We ran DFT (PBEsol) on MgZn₂SnSe₄ in I4̄2m, no. 121 and found that its computed band gap is 0.67 eV.

When FeAl₆Si₂ in P6̄2m, no. 189 is calculated with r2SCAN meta-GGA, the DOS near EF (about ±0.2 eV) is 0.300 states/eV per atom.